Computed values

calcium copper zirconium nitride (Ca₃CuZr₂N₄) (R3m)
functional: r2SCAN+rVV10
atomic volume: 14.9 Å³ per atom

potassium vanadium tungsten oxide (KVWO₆) (Cc)
functional: PBEsol
computed smallest direct band-gap energy E_g,dir: 2.46 eV

tin thiohypodiphosphate (R3̄)
functional: r2SCAN+rVV10
remark: or more
electron effective mass in the heaviest direction: 50 m_0

LaHgCd intermetallic (P6̄m2)
functional: r2SCAN
formation energy: -0.51 eV atom⁻¹